DFT results

## adsorbed cyclo[CH2CH2CHCHCH] on the Al-terminated θ-CuAl2(001) surface
rev-vdW-DF2 results
shortest C-Al distance (adsorbate C, surface Al): 2.01 Å
max. C-C bond length (adsorbate): 1.56 Å